Computed values

1. Au2 Mg1 Y1 Zn2 [P3̄m1, no. 164]: DFT-LDA formation enthalpy -0.59 eV/atom
2. HfTiSn2 [P4/mmm]: r2SCAN+rVV10 formation enthalpy -0.26 eV/atom
3. ordered Mo₀.₅W₀.₅O₃ [Pma2, no. 28]: DFT (PBEsol) formation enthalpy -2.09 eV/atom
4. Mg2TiO4 [P-3m1]: BEEF-vdW formation enthalpy -2.90 eV/atom; vs lab value: Mg2TiO4 (Fd-3m): formation enthalpy = -2165 kJ/mol (298 K)